Calculated properties

| formula | case | functional | remark | result |
|---|---|---|---|---|
| amorphous InGaZnO4 surface carrying 6.9 × 10¹⁴ OH/cm² | band of the bend of OH bonded to Ga and In (the highest in wavenumber of 4 such; one mode per cell) at the reacting site before the step O-H* + O-AlCl2* → (O)2AlCl* + HCl (earlier: AlCl3 monomer binds at O-H and loses Cl as HCl), 1.2 nm² supercell | r2SCAN+rVV10 | such values missed their lab check in r2SCAN+rVV10; one small patch, and a learned potential made the glass; other bonds also changed, which the equation doesn't show | band position (harmonic approximation) 1089 cm^-1; ν̃_harm with H replaced by ²H 802 cm^-1 |
| α-cristobalite SiO2(101) with 4.9 single silanols per nm² | band of the scissor of CH2 bonded to C and N (mixed with the antisymmetric deformation of CH3 bonded to C; 2 modes per cell) at the reacting site after the step O-H* + SiMe3(NEt2) → O-SiMe2(NEt2)* + CH4, 1.6 nm² cell | rev-vdW-DF2 | such values missed their lab check in r2SCAN+rVV10; the product may have lower forms | intensity-weighted mean harmonic frequency 1457 cm^-1 |